DFT results

[DFT (r2SCAN)] LiSr2NH2 in Pnma, at 300 K: ω at 50% κph accumulation = 50 cm^-1, ω at 90% κph accumulation = 137 cm^-1
[DFT (r2SCAN)] Be2SnGeAs4 in I-4, at 600 K: ω at 50% κph accumulation = 53 cm^-1, ω at 90% κph accumulation = 126 cm^-1
[r²SCAN+rVV10] ZnInGaTeSe3 in P1, at 300 kelvin: ω at 50% κph accumulation = 33 cm^-1, ω at 90% κph accumulation = 61 cm^-1
[r²SCAN+U] FeSnF6 in P-1, at 300 kelvin: ω at 50% κph accumulation = 58 cm^-1, ω at 90% κph accumulation = 210 cm^-1
[DFT (r2SCAN)] NaLa2OsO6 in P21/c, at 300 kelvin: ω at 50% κph accumulation = 47 cm^-1, ω at 90% κph accumulation = 115 cm^-1
[DFT (r2SCAN)] AuGeS in Pmn21, at 600 kelvin: ω at 50% κph accumulation = 42 cm^-1, ω at 90% κph accumulation = 132 cm^-1
[r²SCAN+U] BaSrNiWO6 in F-43m, at 300 kelvin: ω at 50% κph accumulation = 108 cm^-1, ω at 90% κph accumulation = 360 cm^-1
[DFT (r2SCAN)] MnP-type ZrTe, at 300 kelvin: ω at 50% κph accumulation = 63 cm^-1, ω at 90% κph accumulation = 125 cm^-1
[r²SCAN+U] Bi2NiZrO6 in P21/c, at 300 K: ω at 50% κph accumulation = 53 cm^-1, ω at 90% κph accumulation = 231 cm^-1
[r²SCAN+rVV10] AlCrS3 in Cmc21, at 300 kelvin: ω at 50% κph accumulation = 70 cm^-1, ω at 90% κph accumulation = 164 cm^-1
[r²SCAN+U] stibivanite (VSb2O5) in C2/c, at 300 K: ω at 50% κph accumulation = 44 cm^-1, ω at 90% κph accumulation = 274 cm^-1
[r²SCAN+rVV10] zinc-blende InP, at 300 kelvin: ω at 50% κph accumulation = 49 cm^-1, ω at 90% κph accumulation = 87 cm^-1
[DFT (r2SCAN)] LiSrBO3 in P21/c, at 300 kelvin: ω at 50% κph accumulation = 61 cm^-1, ω at 90% κph accumulation = 124 cm^-1
[r²SCAN+rVV10] PdGeS3 in C2/m, at 600 kelvin: ω at 50% κph accumulation = 73 cm^-1, ω at 90% κph accumulation = 143 cm^-1
[DFT (r2SCAN)] Zr2TiPd4Sb4 in I-42m, at 600 kelvin: ω at 50% κph accumulation = 43 cm^-1, ω at 90% κph accumulation = 93 cm^-1
[DFT (r2SCAN)] Ba2CePtO6 in Fm-3m, at 300 kelvin: ω at 50% κph accumulation = 81 cm^-1, ω at 90% κph accumulation = 258 cm^-1
[DFT (r2SCAN)] Sm2SiO4Te in Pbcm, at 600 K: ω at 50% κph accumulation = 59 cm^-1, ω at 90% κph accumulation = 270 cm^-1
[r²SCAN+U] FePO4 in Cmcm, at 600 kelvin: ω at 50% κph accumulation = 92 cm^-1, ω at 90% κph accumulation = 277 cm^-1
[DFT (r2SCAN)] InAl2P3 in Cc, at 300 kelvin: ω at 50% κph accumulation = 46 cm^-1, ω at 90% κph accumulation = 150 cm^-1
[r²SCAN+U] Ca2Mo3O8 in P-1, at 600 kelvin: ω at 50% κph accumulation = 69 cm^-1, ω at 90% κph accumulation = 197 cm^-1
[DFT (r2SCAN)] ZnInON in Pca21, at 600 K: ω at 50% κph accumulation = 59 cm^-1, ω at 90% κph accumulation = 156 cm^-1
[r²SCAN+rVV10] CrAsS3 in Pnma, at 600 kelvin: ω at 50% κph accumulation = 84 cm^-1, ω at 90% κph accumulation = 161 cm^-1
[DFT (r2SCAN)] La2Zr2O5Se2 in I4/mmm, at 300 kelvin: ω at 50% κph accumulation = 61 cm^-1, ω at 90% κph accumulation = 238 cm^-1
[r²SCAN+U] FeOF in Pnma, at 300 K: ω at 50% κph accumulation = 78 cm^-1, ω at 90% κph accumulation = 272 cm^-1
[r²SCAN+rVV10] CaSb4Te7 in P-3m1, at 300 kelvin: ω at 50% κph accumulation = 38 cm^-1, ω at 90% κph accumulation = 108 cm^-1
[DFT (r2SCAN)] ZnPt3O6 in Cmmm, at 600 K: ω at 50% κph accumulation = 64 cm^-1, ω at 90% κph accumulation = 239 cm^-1
[DFT (r2SCAN)] TiCu3 in Pmmn, at 600 K: ω at 50% κph accumulation = 83 cm^-1, ω at 90% κph accumulation = 169 cm^-1
[DFT (r2SCAN)] NaAlO2 in P41212, at 600 kelvin: ω at 50% κph accumulation = 70 cm^-1, ω at 90% κph accumulation = 419 cm^-1
[DFT (r2SCAN)] BiVO4 in Pbcn, at 300 kelvin: ω at 50% κph accumulation = 99 cm^-1, ω at 90% κph accumulation = 430 cm^-1
[DFT (r2SCAN)] BaCdP2O7 in P-1, at 300 kelvin: ω at 50% κph accumulation = 46 cm^-1, ω at 90% κph accumulation = 328 cm^-1
[DFT (r2SCAN)] LiNdTi2O6 in Pmc21, at 600 kelvin: ω at 50% κph accumulation = 64 cm^-1, ω at 90% κph accumulation = 272 cm^-1
[DFT (r2SCAN)] Ba2Yb(BO3)2Cl in P21/m, at 300 kelvin: ω at 50% κph accumulation = 44 cm^-1, ω at 90% κph accumulation = 141 cm^-1